DFT results

Compound  Space group  Method  Volume per atom [A^3/atom]
ZrYAsS₅  Pna2₁, no. 33  r2SCAN+rVV10  20.2
AlIn₂MnO₆  P6̄m2, no. 187  DFT-r2SCAN  11.2